Na4Sn2OsVO12 (space group P-1, no. 2) by DFT-r2SCAN -> shear elastic modulus 87 GPa, modulus of elasticity 216 GPa